Relaxed structures from a DFT study of vanadium (V, which isn't a vacancy) on Al's site in GaAl7N8 (Cm)

They can include metastable forms and reference structures, such as a clean host or a free molecule. Learned potentials proposed many of the starting structures, and made any amorphous part.

A periodic cell (Al27Ga4N32V, charge -1, net moment 3 μB), relaxed in HSE06 with forces of up to 0.13 eV/Å left:
64
Lattice="-5.0094 -6.2314 -5.3961 5.0094 -6.2314 5.3961 -5.0098 -6.2314 5.3975" pbc="T T T"
Al -5.008 -7.813 -2.68
N -4.386 -9.377 -1.851
Al -2.492 -9.348 -1.81
Al -2.508 -6.26 -1.784
Al -2.471 -3.089 -1.783
N -4.368 -6.387 -1.701
N -6.945 -9.331 -0.01
Ga -5.002 -9.337 -0.011
N -1.915 -9.343 -0.013
Al -5.009 -6.25 0.017
N -1.944 -6.228 0.018
Ga -0.001 -6.23 0.01
N -1.889 -3.115 0.024
Al 0.007 -3.109 0.013
N 0.674 -10.863 0.749
Al -7.495 -10.905 0.873
N -4.419 -10.936 0.902
Al -2.512 -10.895 0.913
N -4.387 -7.775 0.947
Al -2.499 -7.798 0.91
N 0.622 -7.818 0.914
Al -2.503 -4.667 0.909
N 0.622 -4.638 0.921
N 0.613 -1.579 0.925
N -6.903 -14.025 2.692
Al -5.012 -14.016 2.693
N -1.903 -14.026 2.705
N -6.937 -10.912 2.704
Al -4.998 -10.904 2.699
N -2.04 -10.913 2.699
V 0.067 -10.921 2.71
Al -5.004 -7.795 2.704
N -1.902 -7.791 2.704
Al 0.004 -7.796 2.699
N -1.907 -4.668 2.706
Al -0.005 -4.679 2.694
N -4.384 -6.239 3.537
N -4.422 -15.558 3.578
Al -2.523 -15.573 3.595
N -4.417 -12.472 3.572
Al -2.505 -12.456 3.596
Al -2.516 -9.361 3.582
N -4.436 -9.341 3.615
N 0.696 -9.198 3.643
Al -2.491 -6.235 3.594
N 0.589 -6.215 3.579
Al 2.49 -6.232 3.584
Al -5.013 -15.577 5.389
N -1.912 -12.462 5.403
N -1.961 -9.345 5.395
Ga 0 -9.337 5.394
N -1.891 -6.243 5.388
Al 0.009 -6.235 5.381
N 3.045 -6.229 5.386
Al -2.496 -14.016 6.303
Al -2.493 -10.907 6.3
N 0.614 -10.938 6.32
Al -2.5 -7.782 6.298
Al 2.507 -7.787 6.305
N 0.619 -7.737 6.331
N -1.882 -14.005 8.091
N -1.894 -10.909 8.097
Al 0.007 -10.899 8.1
Ga -0.006 -12.454 10.771

A periodic cell (Al27Ga4N32V, charge -2, net moment 4 μB), relaxed in HSE06:
64
Lattice="-5.0094 -6.2314 -5.3961 5.0094 -6.2314 5.3961 -5.0098 -6.2314 5.3975" pbc="T T T"
Al -5.013 -7.726 -2.714
N -4.393 -9.349 -1.869
Al -2.503 -9.337 -1.817
Al -2.475 -6.253 -1.774
Al -2.484 -3.111 -1.795
N -4.298 -6.419 -1.639
N -6.927 -9.318 -0.015
Ga -4.993 -9.315 -0.03
N -1.916 -9.337 -0.013
Al -4.994 -6.234 0.023
N -1.921 -6.227 0.036
N -1.89 -3.12 0.023
Al 0.008 -3.115 0.011
Ga -0.023 -12.432 0.099
Al -7.469 -10.893 0.88
N -4.435 -10.927 0.878
Al -2.527 -10.902 0.901
Al -2.505 -7.792 0.919
N 0.62 -7.809 0.917
Al -2.503 -4.67 0.917
N 0.624 -4.642 0.921
N 0.646 -1.617 0.907
N -4.391 -7.771 0.968
V -0.043 -11.072 2.633
N -6.885 -14.026 2.691
Al -5.001 -14.016 2.685
N -1.923 -14.039 2.701
N -6.895 -10.916 2.703
Al -4.961 -10.905 2.694
N -2.163 -10.882 2.695
Al -5.011 -7.779 2.728
N -1.902 -7.786 2.712
Al 0.008 -7.814 2.705
N -1.907 -4.671 2.713
Al -0.003 -4.664 2.695
N -4.423 -15.557 3.572
Al -2.523 -15.575 3.598
N -4.411 -12.481 3.575
Al -2.492 -12.451 3.583
N -4.451 -9.331 3.618
Al -2.534 -9.344 3.597
N 0.696 -9.231 3.619
N -4.401 -6.237 3.581
Al -2.51 -6.233 3.608
N 0.584 -6.214 3.567
Al 2.486 -6.236 3.575
Al -5.005 -15.56 5.382
Ga -4.999 -12.461 5.407
N -1.907 -12.464 5.405
Ga 0.009 -9.368 5.357
N -1.947 -9.347 5.396
N -1.881 -6.243 5.39
Al 0.016 -6.24 5.373
N 3.017 -6.234 5.369
N -4.281 -17.043 6.113
Al -2.498 -14.019 6.301
Al -2.491 -10.904 6.294
N 0.618 -10.933 6.346
Al -2.486 -7.787 6.299
N 0.61 -7.75 6.318
Al 2.496 -7.787 6.3
N -1.889 -14.01 8.087
N -1.898 -10.906 8.094
Al 0.007 -10.91 8.123

A periodic cell (Al27Ga4N32V, charge -4, net moment 4 μB), relaxed in HSE06 with forces of up to 0.12 eV/Å left:
64
Lattice="-5.0094 -6.2314 -5.3961 5.0094 -6.2314 5.3961 -5.0098 -6.2314 5.3975" pbc="T T T"
Al -5.009 -7.739 -2.73
N -4.399 -9.367 -1.906
Al -2.519 -9.35 -1.837
Al -2.517 -6.222 -1.809
Al -2.468 -3.14 -1.808
N -4.354 -6.357 -1.715
N -6.825 -9.274 -0.058
N -1.969 -9.327 -0.055
Ga -4.921 -9.302 -0.041
Al -5.005 -6.241 -0.015
N -1.952 -6.232 0.024
Ga -0.016 -6.246 0.007
N -1.894 -3.133 0.033
Al 0.005 -3.073 0.012
Al 0.008 -9.443 0.117
Ga 0.021 -12.264 0.266
Al -2.415 -10.993 0.864
Al -7.164 -10.908 0.89
N -4.471 -10.889 0.898
Al -2.518 -7.806 0.904
N 0.629 -7.812 0.884
Al -2.529 -4.683 0.914
N 0.599 -4.631 0.886
N 0.685 -1.603 0.917
N -4.391 -7.735 0.965
V -0.19 -10.874 2.438
N -1.924 -14.054 2.689
N -6.921 -14.026 2.7
Al -4.852 -10.911 2.722
N -2.305 -10.921 2.742
Al -0.038 -7.893 2.651
Al -5.007 -7.751 2.743
N -1.948 -7.792 2.7
N -1.945 -4.667 2.705
Al -0.049 -4.672 2.655
Al -5.05 -14.067 2.751
N -6.772 -10.923 2.763
N 0.491 -6.247 3.409
Al 2.378 -6.279 3.49
N -4.449 -15.603 3.634
Al -2.543 -15.589 3.623
N -4.413 -12.536 3.596
Al -2.517 -12.498 3.599
N -4.452 -9.293 3.635
Al -2.553 -9.344 3.591
N 0.71 -9.248 3.649
N -4.406 -6.228 3.643
Al -2.487 -6.234 3.656
Al 0.287 -6.293 5.344
N 2.369 -6.343 5.285
N -1.913 -12.473 5.404
N -1.963 -9.368 5.386
Ga -0.017 -9.399 5.37
N -1.722 -6.292 5.372
N -3.905 -16.991 6.169
Al -2.495 -14.053 6.281
N 0.595 -10.968 6.35
Al -2.517 -10.914 6.279
Al -2.44 -7.77 6.281
Al 2.409 -7.84 6.307
N 0.532 -7.885 6.41
N -1.884 -14.033 8.061
N -1.918 -10.929 8.076
Al -0.007 -10.935 8.151

A periodic cell (Al27Ga4N32V, charge -3, net moment 5 μB), relaxed in HSE06:
64
Lattice="-5.0094 -6.2314 -5.3961 5.0094 -6.2314 5.3961 -5.0098 -6.2314 5.3975" pbc="T T T"
Al -5.014 -7.71 -2.707
N -4.398 -9.345 -1.884
Al -2.508 -9.328 -1.829
Al -2.461 -6.224 -1.801
Al -2.423 -3.124 -1.799
N -4.271 -6.383 -1.703
N -6.921 -9.323 -0.01
Ga -4.989 -9.313 -0.039
N -1.933 -9.329 -0.035
N -1.922 -6.222 0.032
Ga 0.008 -6.242 0.011
N -1.872 -3.125 0.038
Al 0.016 -3.103 0.018
Ga -0.02 -12.419 0.104
Al -0.004 -9.379 0.071
N -4.43 -10.933 0.832
Al -7.429 -10.907 0.914
Al -2.513 -10.903 0.883
Al -2.513 -7.786 0.905
N 0.63 -7.813 0.916
N -4.396 -7.749 0.938
Al -2.499 -4.67 0.921
N 0.624 -4.643 0.918
N 0.635 -1.597 0.919
N -1.925 -14.055 2.706
N -6.88 -14.026 2.683
Al -5 -14.04 2.697
N -6.795 -10.911 2.708
Al -4.83 -10.908 2.692
N -2.388 -10.891 2.702
V -0.271 -10.914 2.674
Al -0.006 -7.871 2.688
Al -5 -7.762 2.71
N -1.923 -7.764 2.708
N -1.904 -4.67 2.719
Al -0.003 -4.672 2.694
N 0.577 -6.233 3.548
N -4.434 -15.578 3.609
Al -2.535 -15.586 3.614
N -4.413 -12.523 3.593
Al -2.494 -12.472 3.596
N -4.454 -9.289 3.632
Al -2.532 -9.326 3.601
N 0.775 -9.21 3.637
Al 2.476 -6.251 3.563
N -4.403 -6.228 3.585
Al -2.513 -6.223 3.618
Ga 0 -9.406 5.326
N -1.913 -12.475 5.416
Al 0.013 -12.425 5.352
N -1.966 -9.335 5.41
N -1.864 -6.255 5.389
Al 0.026 -6.26 5.362
N 3.015 -6.25 5.355
N -4.223 -17.094 6.154
Al -2.493 -14.027 6.306
Al -2.493 -10.907 6.289
Al -2.491 -7.777 6.306
N 0.609 -7.771 6.323
Al 2.491 -7.798 6.3
N 0.626 -10.937 6.358
N -1.869 -14.007 8.078
N -1.904 -10.909 8.091
Al 0.003 -10.909 8.129

A periodic cell (Al27Ga4N32V, charge +2), relaxed in DD-RSH-CAM:
64
Lattice="-5.0094 -6.2314 -5.3961 5.0094 -6.2314 5.3961 -5.0098 -6.2314 5.3975" pbc="T T T"
Al -5.025 -7.833 -2.726
Al -7.524 -9.36 -1.801
N -4.385 -9.337 -1.832
Al -2.488 -9.346 -1.809
N -4.441 -6.165 -1.842
Al -2.451 -6.228 -1.808
Al -2.429 -3.12 -1.803
N -6.92 -12.457 0.009
N -6.977 -9.355 0.005
Ga -5.015 -9.346 -0.001
N -1.901 -9.342 0.002
N -1.963 -6.23 -0.011
N -1.909 -3.116 -0.005
Ga -0.027 -0.057 -0.028
Al -2.507 -10.9 0.846
Al -7.456 -10.909 0.912
N -4.382 -10.935 0.923
N -4.402 -7.754 0.912
Al -2.51 -7.785 0.899
N 0.612 -7.813 0.919
Al -2.497 -4.672 0.909
N 0.607 -4.645 0.922
N 0.614 -1.593 0.917
N 0.582 -10.875 0.998
N -6.909 -14.01 2.703
Al -5 -14.018 2.701
N -1.898 -14.03 2.698
N -6.895 -10.908 2.701
Al -4.988 -10.908 2.698
N -1.794 -10.898 2.699
V 0.013 -10.899 2.697
Al -5.002 -7.785 2.697
N -1.901 -7.787 2.697
Al -0.018 -7.751 2.67
N -1.896 -4.669 2.7
Al 0.002 -4.669 2.702
N 0.595 -9.413 3.518
N -4.42 -15.582 3.605
N -4.364 -12.458 3.552
Al -2.488 -12.513 3.623
N -4.402 -9.351 3.589
Al -2.517 -9.295 3.619
N -4.386 -6.226 3.569
Al -2.487 -6.218 3.596
N 0.589 -6.242 3.599
Al 2.493 -6.232 3.585
Al -5.023 -15.529 5.381
Ga -5.01 -12.451 5.39
N -1.9 -12.463 5.403
Al -0.012 -12.453 5.447
Al -5.001 -9.36 5.397
N -1.957 -9.347 5.397
Al 0.006 -6.234 5.399
N 3.053 -6.234 5.394
Ga -0.027 -9.357 5.453
Al -2.504 -14.024 6.306
Al -2.515 -10.908 6.31
N 0.615 -10.934 6.323
Al -2.503 -7.782 6.306
N 0.609 -7.766 6.308
Al 2.5 -7.798 6.297
N -1.903 -14.023 8.101
N -1.903 -10.91 8.098
Al -0.005 -10.907 8.107

A periodic cell (Al27Ga4N32V, charge +1, net moment 1 μB), relaxed in DD-RSH-CAM:
64
Lattice="-5.0094 -6.2314 -5.3961 5.0094 -6.2314 5.3961 -5.0098 -6.2314 5.3975" pbc="T T T"
Al -5.024 -7.827 -2.715
N -4.39 -9.348 -1.837
Al -2.494 -9.349 -1.807
N -4.446 -6.237 -1.799
Al -2.49 -6.239 -1.804
Al -2.454 -3.109 -1.799
N -6.973 -9.348 -0.002
Ga -5.017 -9.347 -0.003
N -1.912 -9.346 0.001
N -1.966 -6.232 -0.009
Ga -0.008 -6.224 -0.006
N -1.906 -3.115 0.001
Al -7.482 -10.908 0.896
N -4.397 -10.936 0.921
Al -2.509 -10.906 0.88
N 0.613 -10.854 0.928
N -4.403 -7.761 0.921
Al -2.511 -7.79 0.902
N 0.605 -7.814 0.915
Al -2.503 -4.671 0.903
N 0.607 -4.642 0.918
N 0.609 -1.586 0.915
N -6.915 -14.015 2.701
Al -5.009 -14.018 2.694
N -1.906 -14.029 2.698
N -6.922 -10.911 2.701
Al -5.007 -10.907 2.697
N -1.869 -10.908 2.702
V 0.034 -10.911 2.705
Al -5.008 -7.785 2.699
N -1.908 -7.793 2.698
Al -0.016 -7.761 2.681
N -1.904 -4.669 2.697
Al -0.003 -4.671 2.697
N 0.628 -9.343 3.533
N -4.425 -15.577 3.591
Al -2.52 -15.585 3.591
N -4.388 -12.461 3.552
Al -2.5 -12.489 3.608
N -4.418 -9.348 3.592
Al -2.52 -9.33 3.605
N -4.388 -6.227 3.56
Al -2.491 -6.226 3.592
N 0.588 -6.231 3.593
Al 2.492 -6.229 3.586
Al -5.022 -15.549 5.379
N -1.911 -12.464 5.401
Al -0.013 -12.464 5.436
Al -5.005 -9.352 5.397
N -1.958 -9.345 5.394
Ga -0.017 -9.347 5.416
Ga -5.026 -6.252 5.379
N -1.906 -6.231 5.396
Al 0.004 -6.232 5.394
N 3.052 -6.232 5.391
Al -2.51 -14.021 6.302
Al -2.512 -10.906 6.303
N 0.609 -10.932 6.315
Al -2.506 -7.782 6.301
N 0.609 -7.761 6.308
Al 2.502 -7.793 6.297
N -1.903 -14.016 8.096
N -1.904 -10.908 8.095
Al -0.005 -10.906 8.098

A periodic cell (Al27Ga4N32V, net moment 2 μB), relaxed in DD-RSH-CAM:
64
Lattice="-5.0094 -6.2314 -5.3961 5.0094 -6.2314 5.3961 -5.0098 -6.2314 5.3975" pbc="T T T"
Al -5.006 -7.813 -2.692
N -4.381 -9.361 -1.84
Al -2.486 -9.35 -1.806
N -4.39 -6.308 -1.756
Al -2.498 -6.252 -1.791
Al -2.469 -3.097 -1.79
N -6.958 -9.34 -0.008
Ga -5.009 -9.346 -0.007
N -1.905 -9.348 -0.001
Al -5.003 -6.249 0.021
N -1.949 -6.232 0.009
Ga -0.001 -6.23 0.003
N -1.897 -3.114 0.012
Al 0.008 -3.116 0.009
N 0.639 -10.872 0.837
Al -7.496 -10.906 0.883
N -4.411 -10.935 0.919
Al -2.516 -10.903 0.9
N -4.391 -7.771 0.932
Al -2.5 -7.794 0.908
N 0.612 -7.822 0.92
Al -2.502 -4.671 0.905
N 0.617 -4.643 0.921
N 0.611 -1.585 0.921
N -6.902 -14.023 2.697
Al -5.005 -14.015 2.698
N -1.898 -14.024 2.702
N -6.935 -10.91 2.702
Al -5.011 -10.908 2.702
N -1.962 -10.899 2.701
V 0.045 -10.902 2.703
Al -5.005 -7.789 2.7
N -1.898 -7.794 2.703
Al 0.003 -7.77 2.702
N -1.899 -4.67 2.7
Al 0.003 -4.671 2.698
N -4.382 -6.236 3.545
N -4.416 -15.573 3.58
Al -2.513 -15.578 3.589
N -4.397 -12.465 3.564
Al -2.5 -12.466 3.598
N -4.432 -9.345 3.602
Al -2.527 -9.342 3.597
N 0.655 -9.273 3.599
Al -2.487 -6.231 3.593
N 0.594 -6.218 3.594
Al 2.497 -6.227 3.587
Al -5.005 -15.569 5.376
N -1.904 -12.465 5.401
N -1.959 -9.346 5.397
Ga -0.005 -9.333 5.411
Ga -5.015 -6.239 5.374
N -1.897 -6.237 5.394
Al 0.008 -6.231 5.395
N 3.05 -6.231 5.39
Al -2.503 -14.021 6.303
Al -2.5 -10.908 6.302
N 0.612 -10.936 6.313
Al -2.504 -7.785 6.302
Al 2.508 -7.788 6.304
N 0.616 -7.747 6.325
N -1.892 -14.01 8.095
N -1.893 -10.909 8.096
Al 0.007 -10.908 8.093

A periodic cell (Al27Ga4N32V, charge -1, net moment 3 μB), relaxed in DD-RSH-CAM:
64
Lattice="-5.0094 -6.2314 -5.3961 5.0094 -6.2314 5.3961 -5.0098 -6.2314 5.3975" pbc="T T T"
Al -5.003 -7.819 -2.679
N -4.38 -9.379 -1.849
Al -2.489 -9.352 -1.809
Al -2.506 -6.264 -1.78
Al -2.475 -3.086 -1.783
N -4.361 -6.404 -1.692
N -6.945 -9.329 -0.013
Ga -5.002 -9.34 -0.014
N -1.914 -9.343 -0.007
Al -5.002 -6.258 0.022
N -1.942 -6.231 0.022
Ga 0.001 -6.23 0.009
N -1.888 -3.113 0.025
Al 0.009 -3.11 0.015
Al -7.5 -10.902 0.868
N -4.427 -10.935 0.907
Al -2.522 -10.9 0.913
Al -2.503 -7.796 0.913
N 0.615 -7.818 0.918
Al -2.505 -4.67 0.907
N 0.621 -4.639 0.922
N 0.611 -1.58 0.925
N -4.391 -7.781 0.95
N -6.901 -14.029 2.693
Al -5.01 -14.01 2.695
N -1.9 -14.024 2.705
N -6.944 -10.912 2.703
Al -5.004 -10.909 2.702
N -2.058 -10.907 2.7
V 0.068 -10.922 2.705
Al -5.005 -7.791 2.705
N -1.9 -7.796 2.704
Al 0.007 -7.788 2.705
N -1.904 -4.668 2.703
Al -0.001 -4.675 2.694
N -4.38 -6.24 3.533
N -4.42 -15.56 3.567
Al -2.521 -15.572 3.592
N -4.415 -12.471 3.573
Al -2.508 -12.455 3.596
Al -2.525 -9.36 3.588
N -4.445 -9.34 3.613
N 0.696 -9.186 3.645
Al -2.488 -6.237 3.591
N 0.591 -6.207 3.583
Al 2.491 -6.229 3.585
Al -5.007 -15.574 5.38
N -1.909 -12.466 5.406
N -1.959 -9.343 5.397
Ga 0.005 -9.329 5.395
N -1.889 -6.243 5.387
Al 0.011 -6.234 5.386
N 3.047 -6.23 5.386
N -4.333 -17.09 6.125
Al -2.503 -14.02 6.303
Al -2.494 -10.905 6.298
N 0.612 -10.937 6.315
Al -2.503 -7.783 6.3
Al 2.506 -7.783 6.307
N 0.618 -7.737 6.335
N -1.882 -14.003 8.09
N -1.89 -10.91 8.094
Al 0.011 -10.904 8.094
Ga -0.001 -12.453 10.765

A periodic cell (Al27Ga4N32V, charge -2, net moment 4 μB), relaxed in DD-RSH-CAM:
64
Lattice="-5.0094 -6.2314 -5.3961 5.0094 -6.2314 5.3961 -5.0098 -6.2314 5.3975" pbc="T T T"
Al -5.013 -7.713 -2.72
N -4.393 -9.346 -1.874
Al -2.505 -9.337 -1.818
Al -2.48 -6.256 -1.769
Al -2.489 -3.11 -1.795
N -4.299 -6.419 -1.622
N -6.923 -9.314 -0.018
Ga -4.989 -9.315 -0.031
N -1.917 -9.337 -0.013
Al -4.989 -6.245 0.038
N -1.923 -6.228 0.039
Ga 0.01 -6.23 0.012
N -1.892 -3.12 0.024
Al 0.008 -3.12 0.012
Ga -0.024 -12.434 0.114
Al -7.465 -10.889 0.871
N -4.435 -10.929 0.882
Al -2.53 -10.904 0.905
Al -2.505 -7.792 0.922
N 0.62 -7.811 0.918
Al -2.504 -4.671 0.919
N 0.626 -4.644 0.922
N 0.655 -1.633 0.904
N -4.389 -7.776 0.979
V -0.024 -11.07 2.606
N -6.886 -14.026 2.691
Al -5.003 -14.013 2.683
N -1.927 -14.038 2.703
N -6.902 -10.916 2.701
Al -4.968 -10.906 2.694
N -2.16 -10.882 2.7
Al -5.014 -7.781 2.734
N -1.902 -7.789 2.714
Al 0.01 -7.813 2.708
N -1.907 -4.671 2.714
Al -0.003 -4.662 2.695
N -4.423 -15.553 3.563
Al -2.523 -15.574 3.597
N -4.415 -12.48 3.573
Al -2.501 -12.452 3.582
N -4.455 -9.334 3.619
Al -2.539 -9.346 3.597
N 0.69 -9.237 3.618
N -4.402 -6.24 3.583
Al -2.512 -6.234 3.609
N 0.583 -6.213 3.566
Al 2.484 -6.234 3.575
Al -5.002 -15.556 5.371
N -1.904 -12.463 5.404
N -1.943 -9.35 5.393
Ga 0.015 -9.36 5.365
N -1.878 -6.246 5.389
Al 0.017 -6.237 5.373
N 3.007 -6.233 5.366
N -4.268 -17.029 6.087
Al -2.498 -14.02 6.3
Al -2.491 -10.902 6.295
N 0.617 -10.936 6.346
Al -2.484 -7.792 6.297
Al 2.497 -7.784 6.302
N 0.611 -7.746 6.319
N -1.892 -14.009 8.087
N -1.898 -10.906 8.093
Al 0.007 -10.912 8.125

A periodic cell (Al27Ga4N32V, charge -4, net moment 4 μB), relaxed in DD-RSH-CAM with forces of up to 0.14 eV/Å left:
64
Lattice="-5.0094 -6.2314 -5.3961 5.0094 -6.2314 5.3961 -5.0098 -6.2314 5.3975" pbc="T T T"
Al -5.007 -7.747 -2.728
N -4.398 -9.369 -1.908
Al -2.52 -9.351 -1.839
Al -2.522 -6.225 -1.805
Al -2.47 -3.134 -1.803
N -4.363 -6.356 -1.718
N -6.821 -9.269 -0.057
N -1.984 -9.325 -0.059
Ga -4.917 -9.304 -0.04
Al -5.003 -6.243 -0.011
N -1.956 -6.232 0.027
Ga -0.016 -6.247 0.008
N -1.894 -3.128 0.037
Al 0.006 -3.072 0.015
Al 0.007 -9.445 0.125
Ga 0.043 -12.267 0.231
Al -2.41 -10.996 0.87
Al -7.159 -10.908 0.885
N -4.478 -10.891 0.907
Al -2.52 -7.807 0.904
N 0.637 -7.811 0.883
Al -2.528 -4.681 0.916
N 0.598 -4.63 0.886
N 0.686 -1.602 0.919
N -4.392 -7.734 0.964
V -0.163 -10.863 2.43
Al -0.039 -7.898 2.647
N -6.922 -14.024 2.701
N -1.923 -14.048 2.69
Al -4.869 -10.912 2.723
Al -5.006 -7.753 2.741
N -1.949 -7.798 2.699
N -1.944 -4.665 2.706
Al -0.048 -4.673 2.654
Al -5.052 -14.069 2.755
N -6.784 -10.923 2.766
N -2.288 -10.924 2.753
N 0.488 -6.247 3.405
Al 2.37 -6.277 3.494
N -4.449 -15.603 3.634
Al -2.543 -15.587 3.627
N -4.419 -12.533 3.593
Al -2.527 -12.497 3.603
N -4.456 -9.296 3.635
Al -2.56 -9.348 3.593
N -4.396 -6.231 3.627
N 0.711 -9.242 3.657
Al -2.478 -6.237 3.653
Al 0.292 -6.294 5.348
N 2.341 -6.34 5.287
N -1.912 -12.472 5.405
N -1.965 -9.369 5.386
Ga -0.016 -9.392 5.38
N -1.719 -6.296 5.372
N -3.891 -17.003 6.135
Al -2.491 -14.05 6.282
N 0.596 -10.969 6.349
Al -2.517 -10.913 6.279
Al -2.439 -7.772 6.282
Al 2.404 -7.835 6.31
N 0.53 -7.885 6.419
N -1.884 -14.03 8.065
N -1.918 -10.93 8.076
Al -0.005 -10.934 8.151

A periodic cell (Al27Ga4N32V, charge -3, net moment 5 μB), relaxed in DD-RSH-CAM:
64
Lattice="-5.0094 -6.2314 -5.3961 5.0094 -6.2314 5.3961 -5.0098 -6.2314 5.3975" pbc="T T T"
Al -5.02 -7.71 -2.716
N -4.4 -9.348 -1.891
Al -2.515 -9.327 -1.836
Al -2.5 -6.222 -1.8
Al -2.468 -3.126 -1.8
N -4.32 -6.367 -1.688
N -6.879 -9.307 -0.016
Ga -4.954 -9.317 -0.037
N -1.96 -9.314 -0.05
Al -4.986 -6.232 -0.005
N -1.939 -6.219 0.03
Ga -0.004 -6.241 0.013
N -1.89 -3.124 0.035
Al 0.003 -3.106 0.02
Ga -0.034 -12.414 0.138
Al -0.015 -9.383 0.089
Al -7.369 -10.905 0.887
N -4.405 -10.932 0.87
Al -2.463 -10.901 0.928
Al -2.511 -7.788 0.911
N 0.641 -7.801 0.911
Al -2.513 -4.671 0.923
N 0.616 -4.643 0.914
N 0.651 -1.619 0.913
N -4.39 -7.756 0.96
V -0.176 -10.916 2.489
N -6.897 -14.014 2.681
Al -5.016 -14.033 2.708
N -1.932 -14.046 2.712
N -6.817 -10.91 2.712
Al -4.881 -10.909 2.704
Al -0.013 -7.874 2.681
Al -5.014 -7.767 2.723
N -1.929 -7.774 2.715
N -1.916 -4.67 2.718
Al -0.011 -4.671 2.691
N -2.303 -10.896 2.776
N 0.573 -6.232 3.542
N -4.442 -15.567 3.601
Al -2.54 -15.585 3.625
N -4.425 -12.512 3.592
Al -2.521 -12.48 3.612
N -4.463 -9.302 3.634
Al -2.555 -9.325 3.614
N 0.718 -9.235 3.648
N -4.412 -6.238 3.584
Al -2.52 -6.225 3.627
Al 2.467 -6.248 3.557
N 2.978 -6.259 5.341
N -1.898 -12.466 5.412
Ga 0.016 -9.359 5.373
N -1.945 -9.346 5.405
N -1.826 -6.269 5.384
Al 0.059 -6.252 5.367
N -4.114 -17.085 6.028
Al -2.485 -14.028 6.299
Al -2.497 -10.906 6.29
N 0.609 -10.939 6.348
Al -2.482 -7.782 6.296
N 0.614 -7.762 6.342
Al 2.493 -7.79 6.307
N -1.887 -14.016 8.08
N -1.908 -10.908 8.087
Al 0 -10.911 8.136
